First-principles data

| Formula | System | Theory | Remark | Segregation energy from a substitutional site in bulk Ru (negative if bound) [eV] |
|---|---|---|---|---|
| Mg at the (11-23)[1-100] symmetric tilt grain boundary in hcp Ru | substituting for Ru 3.1 Å from the boundary plane, one solute atom per 0.83 nm² | r2SCAN | this method missed its lab check | -0.29 |